## orthorhombic CaAcV₂O₆ (space group Pmc2₁, no. 26)
DFT-r2SCAN results
formation enthalpy: -3.15 eV/atom

## 1T-zirconium(IV) telluride
r²SCAN+D4 results
average volume per atom: 31.5 Å3/atom

## Fe11Co3Au2 (space group Pm-3m)
DFT-r2SCAN results
net magnetization: 2.32 μB per atom

## tetragonal lead(IV) fluoride (PbF₄) (space group P4/nbm, no. 125)
r²SCAN+rVV10 results
ρ_calc: 7.34 g/cc
ΔE vs. competing phases: 44 meV per atom
E_coh: 3.39 eV/atom
experimental value: PbF4 (I4/mmm): cohesive energy 3.02 eV per atom (heats of formation); PbF4 (tetragonal, I4/mmm): density 6.7 g/cm³ (298 K)